DFT results

- Si: the Si(001) surface with 1 Al, 2 O and 1 H added, structure 7d2d88: PBEsol energy change from the start -1.19 eV